First-principles data

[PBEsol] Sr2TiO4 in the Ruddlesden-Popper structure with lanthanum on strontium sites and scandium on titanium sites (1 La and 1 Sc in 4 formula units), lowest arrangement found, stress-free, space group P1, the ideal Ruddlesden-Popper cell's axes a ≤ b, single domain at 0 K and fixed strain (remark: the same calculation in r2SCAN+rVV10 missed its lab check; the cell is polar, so this may be a frozen ferroelectric's response): relative permittivity εr in the b direction from the D–E chord between ±1 MV/cm = 73.1, P_ind along b (E = 1 MV/cm, stiffer sense) = 6.29 μC cm⁻², stored energy density ∫E dP from 0 to 1 MV/cm along b, on the stiffer side of the P–E curve = 2.78 J/cm³, P(1 MV/cm) − P(0) along the softer sense of b = 6.48 μC cm⁻², stored energy density U under an electric field of 1 MV/cm in the more polarizable sense along b = 2.86 J/cm³
[r2SCAN+rVV10 with PBEsol's Born charges and ε∞] rutile TiO2 supercell (8 formula units) with 2 Sc substituting for Ti and 2 F for O, most stable of the configurations considered, sp. gr. P1, a ≤ b (ideal rutile axes), single domain at 0 K, cell fixed at its stress-free shape and volume (remark: this method missed its lab check; the cell is polar, so this may be a frozen ferroelectric's response; undoped rutile TiO2 comes out much too soft): effective dielectric constant along the a axis over a ±1 MV/cm field range = 74.2, P(1 MV/cm) − P(0) along a in the stiffer sense = 6.14 μC cm⁻², energy storage density at 1 MV/cm along the a axis, in the stiffer sense = 3.02 J/cm³, polarization change ΔP along a under 1 MV/cm applied in the dielectrically softer sense = 6.83 μC cm⁻², stored energy density ∫E dP from 0 to 1 MV/cm along a, in the softer sense = 3.49 J/cm³
[LDA] anatase TiO2 with 4 Sc for Ti and 2 O vacancies in 8 formula units, lowest arrangement found, stress-free, space group C2/m, the ideal anatase cell's axes a ≤ b, single domain at 0 K and fixed strain (remark: the same calculation in r2SCAN+rVV10 missed its lab check; the anatase cell is partly reconstructed): effective k value along c over ±1 MV/cm = 17.1, induced polarization ΔPc (E ∥ c, 1 MV/cm) = 1.42 μC cm⁻², stored energy density U under an electric field of 1 MV/cm along c = 0.71 J/cm³
[r2SCAN+rVV10 with PBEsol's Born charges and ε∞] Al-substituted rutile TiO2 (16-f.u. supercell, 2 Al_Ti, 1 oxygen vacancy), configuration: lowest energy found, film: (110) pseudomorphic on RuO2, space group: Cm, axes: ideal rutile with a ≤ b, single domain, 0 K, fixed strain (remark: this method missed its lab check; the rutile cell can't hold a distortion that may lower it; for one orientation of the dopants; the cell is polar, so this may be a frozen ferroelectric's response; undoped rutile TiO2 comes out much too soft): secant permittivity along the film normal between ±1 MV/cm = 63.9, induced OOP polarization at 1 MV/cm (dielectrically stiffer sense) = 5.43 μC cm⁻², energy stored per unit volume at a through-thickness field of 1 MV/cm of the stiffer polarity = 2.69 J/cm³
[LDA] (111)-oriented SrTiO3/CaTiO3 perovskite superlattice, 1 and 3 cation planes in turn, stress-free, space group P21, pseudocubic axes a ≤ b ≤ c, single domain at 0 K and fixed strain (remark: the same calculation in r2SCAN+rVV10 missed its lab check; functionals disagree on how polar it is; the cell is polar, so this may be a frozen ferroelectric's response; omits the quantum motion that keeps real SrTiO3 non-polar): out-of-plane εr between E = ±1 MV/cm = 168, induced polarization perpendicular to the layers at E = 1 MV/cm = 14.75 μC cm⁻², energy-storage density W at E = 1 MV/cm (E ⊥ layers) = 6.64 J/cm³
[r2SCAN+rVV10 with PBEsol's Born charges and ε∞] periodic anatase TiO2/HfO2 (001) heterostructure, 3 and 1 cation planes in turn, stress-free, space group C2, the ideal anatase cell's axes a ≤ b, single domain at 0 K and fixed strain (remark: this method missed its lab check; functionals disagree on whether it's polar; the cell is polar, so this may be a frozen ferroelectric's response; its symmetry isn't settled): out-of-plane εr between E = ±1 MV/cm = 22.5, induced polarization perpendicular to the layers at E = 1 MV/cm = 1.90 μC cm⁻², energy-storage density W at E = 1 MV/cm (E ⊥ layers) = 0.95 J/cm³
[LDA] rutile TiO2 codoped with 1 Ga_Ti and 1 Ta_Ti per 8 f.u., most stable arrangement identified, unstressed, Cm (No. 8), ideal rutile frame with a ≤ b, mechanically clamped monodomain at 0 K (remark: the same calculation in r2SCAN+rVV10 missed its lab check; seems to include a switch that may be irreversible; the cell is polar, so this may be a frozen ferroelectric's response; undoped rutile TiO2 comes out much too soft): relative permittivity εr in the b direction from the D–E chord between ±1 MV/cm = 161, P_ind along b (E = 1 MV/cm, stiffer sense) = 10.68 μC cm⁻², stored energy density ∫E dP from 0 to 1 MV/cm along b, on the stiffer side of the P–E curve = 5.16 J/cm³, P(1 MV/cm) − P(0) along the softer sense of b = 17.61 μC cm⁻², stored energy density U under an electric field of 1 MV/cm in the more polarizable sense along b = 5.46 J/cm³
[PBEsol] Ruddlesden-Popper Ba2TiO4, (001) film at -2% biaxial strain, space group I4/mmm, the ideal Ruddlesden-Popper cell's axes a ≤ b, single domain at 0 K and fixed strain (remark: the same calculation in r2SCAN+rVV10 missed its lab check): secant permittivity along the film normal between ±1 MV/cm = 23.2, induced OOP polarization at a bias field of 1 MV/cm = 1.97 μC cm⁻², dielectric energy storage density under a field of 1 MV/cm perpendicular to the film = 0.98 J/cm³
[LDA] Al-substituted rutile TiO2 (8-f.u. supercell, 2 Al_Ti, 1 oxygen vacancy), lowest-energy arrangement considered, +2% biaxial epitaxial strain, (001) film, space group Cm, ideal rutile axes ordered a ≤ b, single-domain state at 0 K with strain held fixed (remark: the same calculation in r2SCAN+rVV10 missed its lab check; undoped rutile TiO2 comes out much too soft): secant permittivity along the film normal between ±1 MV/cm = 72.5, induced OOP polarization at 1 MV/cm (dielectrically stiffer sense) = 6.06 μC cm⁻², energy stored per unit volume at a through-thickness field of 1 MV/cm of the stiffer polarity = 2.94 J/cm³
[r2SCAN+rVV10 with PBEsol's Born charges and ε∞] rutile TiO2 with 1 La for Ti and 1 interstitial H in 8 formula units, lowest arrangement found, stress-free, space group P1, the ideal rutile cell's axes a ≤ b, single domain at 0 K and fixed strain (remark: this method missed its lab check; the rutile cell is partly reconstructed; undoped rutile TiO2 comes out much too soft): effective k value along c over ±1 MV/cm = 54.9, ΔPc at 1 MV/cm (E ∥ c, stiffer sense) = 4.47 μC cm⁻², energy storage density at 1 MV/cm in the stiffer direction along the c axis = 2.19 J/cm³, induced dipole moment per unit volume at 1 MV/cm along +c or −c, whichever is dielectrically softer = 5.08 μC cm⁻², ESD at 1 MV/cm (along c, softer polarity) = 2.60 J/cm³
[LDA] CaHfO3 crystallized in a perovskite lattice, (110)-oriented film under -2% biaxial strain, Pnma phase, pseudocubic axes with a ≤ b, single domain, constant strain, T = 0 K (remark: not checked against measurements): secant permittivity along the film normal between ±1 MV/cm = 23.9, induced OOP polarization at a bias field of 1 MV/cm = 2.02 μC cm⁻², dielectric energy storage density under a field of 1 MV/cm perpendicular to the film = 1.01 J/cm³
[LDA] Bi-substituted rutile TiO2 (16-f.u. supercell, 2 Bi_Ti, 1 oxygen vacancy), most stable arrangement identified, unstressed, Cm (No. 8), ideal rutile frame with a ≤ b, mechanically clamped monodomain at 0 K (remark: the same calculation in r2SCAN+rVV10 missed its lab check; the rutile cell can't hold a distortion that may lower it; seems to include a switch that may be irreversible; the cell is polar, so this may be a frozen ferroelectric's response; undoped rutile TiO2 comes out much too soft): effective k value along c over ±1 MV/cm = 291, ΔPc at 1 MV/cm (E ∥ c, stiffer sense) = 13.86 μC cm⁻², energy storage density at 1 MV/cm in the stiffer direction along the c axis = 5.79 J/cm³, induced dipole moment per unit volume at 1 MV/cm along +c or −c, whichever is dielectrically softer = 37.48 μC cm⁻², ESD at 1 MV/cm (along c, softer polarity) = 12.15 J/cm³